Computed values

Within r2SCAN meta-GGA, interstitial gallium ($\mathrm{Ga_{i}}$) diffusion in Ni$_{3}$Si (Pm$\bar{3}$m) is found to have a Bader charge on Ga in the most stable configuration of 0.47 e, a magnetic moment of Ga in the lowest-energy state of 0 Bohr magnetons, a relaxation volume Ω$_{rel}$ of the lowest-energy state of 22.3 Å3, a d$_{min}$(Ga-Ni) in the lowest-energy configuration of 2.37 Å and a d$_{min}$(Ga-Si) in the lowest-energy configuration of 2.50 Å. A rhenium atom occupying a gallium lattice site in 3C-GaP (charge 0, atom: Ga with 4 P at 2.36 to 2.38 Å, 3.9 Å from the defect) was studied in r2SCAN meta-GGA, where its QTAIM atomic charge of Ga in the ground state equals 0.77 e and its shift in the QTAIM atomic charge of Ga from its value in the defect-free crystal equals -0.03 e. A surface Ga atom (bonded to 3 O, and to N of the adsorbate; 0.9 Å below the adsorbate-free surface's top heavy atom) beside the adsorbed product of the step O-H* + O-W(NtBu)2(NMe2)* → (O)2W(NtBu)2* + HNMe2 (earlier: W(NtBu)2(NMe2)2 binds at O-H and loses NMe2 as HNMe2) on am-InGaZnO$_{4}$ with a surface OH concentration of 6.9 per nm² (adsorbed at a surface density of 0.86 × 10¹⁴ per cm²) was studied in r2SCAN on r2SCAN+rVV10 geometries (remark: one small patch, and a learned potential made the glass; the surface is metastable, as it has a lower form; the product may have lower forms), where its Q$_{Bader}$ of Ga (ground state) equals 1.79 e and its final-state Bader charge of Ga, including the core-hole charge equals 2.14 e.